Simulation summary

Ca₃Mg₂Zn₉ [Immm]
functional: r2SCAN meta-GGA
(ρλ)_max (worst transport axis): 19.6 ×10⁻¹⁶ Ω m²

Cu₂PtTi [P2₁/m]
functional: r2SCAN meta-GGA
bulk modulus B0: 174 GPa

Ba₂CuO₆Tl₂ [Cmce]
functional: r2SCAN meta-GGA
net spin moment: 0.00 μ_B/atom

As₄MnNi₃Y₂ [P4̄m2]
functional: r2SCAN meta-GGA
maximum integrated spin magnetization within an atomic sphere: 3.52 Bohr magnetons

Nb2VPd [P4/mmm]
functional: r2SCAN meta-GGA
electronic density of states at the Fermi level N(EF): 1.05 per eV per atom

CoVZr [Imma]
functional: r2SCAN meta-GGA
net spin moment: 0.00 μ_B/atom

MnP₄Sr₄ [P4₂/nmc]
functional: r²SCAN+rVV10
bulk modulus B0: 51 GPa

MnPO4 [C2/c]
functional: r²SCAN+U
fully spin-polarised energy range at the top of the valence band: 0.56 eV
opposite-spin CBM relative to the overall CBM: 1.90 eV